When the (10-10) surface of Ta5Mo (P-3m1) (12.0 Å film) is calculated with r2SCAN, the surface energy per unit area is 3.1 J/m^2.